Ru (elemental ruthenium) in P6_3/mmc, hop of a single Hf impurity into an adjacent Ru vacancy, jump distance 2.7 Å, fractional displacement (1, 1, 0) / DFT-PBEsol (remark: not checked against measurements) / saddle-point energy relative to the initial state: 1.06 eV